Simulation summary

Formula; Symmetry; Theory; G_VRH [GPa]; E_VRH [GPa]; Elastic stiffness c11 [GPa]; Elastic stiffness c12 [GPa]; Elastic stiffness c13 [GPa]; Elastic stiffness c33 [GPa]
BaAlGeH; P3m1; PET-OMAD-S (machine-learned potential); 35.43; 84.90; 114.3; 31.21; 23.63; 59.29